* Ti2WC3 (No. 12): r2SCAN real dielectric function ε1(633 nm) 3.2, imaginary part of the relative permittivity at 633 nm 10
* Zr2Al4C5 (R-3m): r2SCAN real dielectric function ε1(633 nm) 4.6, imaginary part of the relative permittivity at 633 nm 15
* Mg3Ni2Pd (No. 123): r2SCAN real dielectric function ε1(633 nm) -7.9, imaginary part of the relative permittivity at 633 nm 11
* Sc2Pd3Ga (No. 164): r2SCAN real dielectric function ε1(633 nm) -5.4, imaginary part of the relative permittivity at 633 nm 6.6
* Ti5Zn (No. 189): r2SCAN real dielectric function ε1(633 nm) -3.1, imaginary part of the relative permittivity at 633 nm 24
* VWIr3 (P-1): r2SCAN real dielectric function ε1(633 nm) 2.5, imaginary part of the relative permittivity at 633 nm 39
* MgTi5Rh6 (No. 71): r2SCAN real dielectric function ε1(633 nm) 6.6, imaginary part of the relative permittivity at 633 nm 15
* Nb3NiAl3Si2 (No. 189): r2SCAN real dielectric function ε1(633 nm) -8.1, imaginary part of the relative permittivity at 633 nm 18
* Y5Al3C4 (No. 127): r2SCAN real dielectric function ε1(633 nm) 10, imaginary part of the relative permittivity at 633 nm 14
* Ba2RhSb (No. 38): r2SCAN+rVV10 real dielectric function ε1(633 nm) 1.5, imaginary part of the relative permittivity at 633 nm 15
* Ru2RhGa3 (No. 65): r2SCAN real dielectric function ε1(633 nm) 3.7, imaginary part of the relative permittivity at 633 nm 9.2
* Cu2Au7Al2 (No. 71): r2SCAN real dielectric function ε1(633 nm) -13, imaginary part of the relative permittivity at 633 nm 11
* In2Te3 (No. 12): r2SCAN+rVV10 real dielectric function ε1(633 nm) 16, imaginary part of the relative permittivity at 633 nm 8.7
* Ti5NbCo4 (No. 123): r2SCAN real dielectric function ε1(633 nm) 7.3, imaginary part of the relative permittivity at 633 nm 21
* ZrNiCuAl (No. 186): r2SCAN real dielectric function ε1(633 nm) 13, imaginary part of the relative permittivity at 633 nm 17
* Nb2PdPt9 (P4/mmm): r2SCAN real dielectric function ε1(633 nm) -3.4, imaginary part of the relative permittivity at 633 nm 43